Computed values

Fr2Al2As2O7 (space group Imm2); DFT (r2SCAN); CBM effective mass: 0.88 m_e
HoNiGa2 (space group Cmcm); DFT (r2SCAN); average Bader charge of Ho: 1.53 e; average Bader charge of Ni: -0.84 e; average Bader charge of Ga: -0.34 e
Sr3BiP (space group Pm-3m); hybrid DFT (HSE06); calculated Eg^dir: 0.39 eV; calculated E_gap with SO coupling: 0.00 eV
Sc2RhPuO8 (space group Cmmm); r2SCAN+U; per-atom electron population of the occupied Sc(3d) states: 1.1; VBM-referenced center of mass of the occupied Sc 3d partial DOS: -3.64 eV; per-atom electron population of the occupied Rh(4d) states: 6.9; VBM-referenced center of mass of the occupied Rh 4d partial DOS: -3.56 eV; per-atom electron population of the occupied Pu(6d) states: 1.5; VBM-referenced center of mass of the occupied Pu 6d partial DOS: -4.60 eV